ferruccite (NaBF4) (Cmcm), (001) surface, 10.3 Å film; DFT-r2SCAN; surface energy 0.19 J/m²
Cu3Sn (Pmmn), (100) surface, 4.3 Å film; DFT-r2SCAN (remark: doubtful: it includes the strain energy of another functional's geometry); surface energy 1.06 J/m²
AuInO₂ (#166), (101̄0) facet, 4.8-Å-thick slab; DFT-PBEsol; surface energy 1.37 J/m²
As₃GaIn₂ (#119), (1 0 0) facet, 8.4-Å-thick slab; DFT (LDA) (remark: doubtful: it includes the strain energy of another functional's geometry); surface energy 0.67 J/m²
alpha-molybdenum disilicide (#139), (0 0 1) facet, 15.6-Å-thick slab; DFT-PBE (remark: doubtful: it includes the strain energy of another functional's geometry); surface energy 2.33 J/m²
NaCl-type hafnium carbide, (0 0 1) facet, 11.6-Å-thick slab; PET-MAD-S 1.6 (machine-learned potential); surface energy 1.80 J/m² [measured: HfC (phase not stated): mean surface energy 2.13 J/m² (1723 K, multiphase equilibrium)]
ilmenite-type magnesium metagermanate (#148), (112̄0) facet, 4.9-Å-thick slab; MACE-MPA-0 (machine-learned potential); surface energy 1.15 J/m²
InN₃Sc₂ (#71), (0 0 1) facet, 4.8-Å-thick slab; DFT-PBEsol; surface energy 3.12 J/m²